(001) facet of monoclinic-phase HfO2, fluorinated to 7.6 bridging F per nm², Hf atom (bonded to 4 Cl, and to O and F of the surface) of intact adsorbed HfCl4, at a coverage of 0.95/nm² by HSE06 ΔSCF on r2SCAN+rVV10 geometries (remark: its lab check passed, but had no case like this; one of several forms of this termination; the surface is metastable, as it has a lower form; its calibration, in a metal, may not carry over; less sure for a transition metal in a compound) -> E_B(Hf 4f7/2) (adsorbate-free surface E_vac = 0, calibrated to one experimental line) 23.08 eV
SiO2(101) (α-cristobalite, single SiOH: 4.9 nm⁻²), Hf atom (in a molecule with no bond to the surface; bonded to 3 N and 5 C) of intact adsorbed HfCp(NMe2)3, at a coverage of 0.61/nm² by r2SCAN ΔSCF on r2SCAN+rVV10 geometries (remark: its lab check passed, but had no case like this; its calibration, in a metal, may not carry over; less sure for a transition metal in a compound) -> E_B(Hf 4f7/2) (adsorbate-free surface E_vac = 0, calibrated to one experimental line) 21.22 eV